Computed values

At the r2SCAN level, interstitial H at the Σ7 (321)[-111] symmetric tilt grain boundary in CsCl-type NiAl (areal solute density 1/0.92 nm⁻²) (remark: not checked against measurements) shows a ΔE$_{seg}$ for the preferred segregation site, vs an interstitial site in bulk NiAl (<0 = bound) of -0.54 eV.